Simulation summary

V2AlB6 in P6/mmm
functional: r2SCAN meta-GGA
reflectance (450 nm): 54 %
reflectance (550 nm): 53 %
reflectance (633 nm): 57 %
reflectance (650 nm): 57 %

MgHgSn2P4 in I-4
functional: r2SCAN+rVV10
gap slope with pressure: 82.1 meV/GPa
calculated gap slope with log volume: -5.47 eV
calculated least direct gap slope with log volume: -5.47 eV
hydrostatic bulk modulus: 66.6 GPa

barium aluminum silicide (BaAl₂Si₂) in Pnma, #62
functional: r2SCAN meta-GGA
plasma frequency: 0.98 eV
rms Fermi velocity: 3.56 ×10⁵ m/s
resistivity times mean free path: 192 ×10⁻¹⁶ Ω m²
lowest plasma frequency: 0.58 eV
highest plasma frequency: 1.32 eV
resistivity times mean free path along best axis: 113 ×10⁻¹⁶ Ω m²

RhIr₂Pt₆ intermetallic in Fmmm, #69
functional: r2SCAN meta-GGA
mean Bader basin volume (Rh): 13.1 Å³
mean Bader basin volume (Ir): 14.7 Å³
mean Bader basin volume (Pt): 15.3 Å³

vanadium cobalt rhodium germanide (VCoRhGe) in I-4m2, #119
functional: r2SCAN meta-GGA
states at the Fermi level: 0.34 per eV per atom

Bi₂AlS₄Br in C2/m, #12
functional: r2SCAN+rVV10 shifted to the HSE06 gap
calculated onset above band gap: 0.23 eV
onset of direct absorption at 10 per μm: 3.23 eV
direct absorption at 589 nm: 0.00 per μm
efficiency of an ideal solar cell 0.5 μm thick by direct absorption: 8.1 %

ZrNiGe in Pnma
functional: r2SCAN meta-GGA
shear modulus: 90.2 GPa
Young's modulus: 228 GPa
Poisson ratio: 0.27
density: 7.93 g/cm³
hydrostatic bulk modulus: 163 GPa
universal anisotropy index: 0.13

SrNiPtGa2 in P4/nmm
functional: r2SCAN meta-GGA
field gradient Vzz (Sr): 2.26 ×10²¹ V/m²
field gradient's asymmetry (Sr): 0.00
quadrupole coupling size (Sr): 16.7 MHz
highest NQR line (Sr): 2.78 MHz
field gradient Vzz (Ni): 1.55 ×10²¹ V/m²
field gradient's asymmetry (Ni): 0.00